## InAsS2 (space group #166)
MACE-MPA-0 (machine-learned potential) results
elastic tensor component C44: 8.60 GPa
νH: 0.354
longitudinal wave speed cL in a polycrystal: 4.608 km s⁻¹
vt (polycrystal): 2.190 km s⁻¹
elastic Debye temperature θD: 253.9 K

## CuIrNiAl (space group Pmmm)
DFT (r2SCAN) results
vt (polycrystal): 2.768 km s⁻¹
elastic Debye temperature θD: 399.5 K